Computed values

1. Ni2CaSi (space group Cmcm, orthorhombic): DFT-r2SCAN plasma frequency ωp 4.36 eV, root-mean-square Fermi velocity 5.79 ×10⁵ m/s, interconnect figure of merit ρλ 15.9 ×10⁻¹⁶ Ω m², minimum plasma frequency 1.62 eV, plasma frequency along the direction where it is highest 5.35 eV, resistivity–mean free path product along the best axis 10.6 ×10⁻¹⁶ Ω m²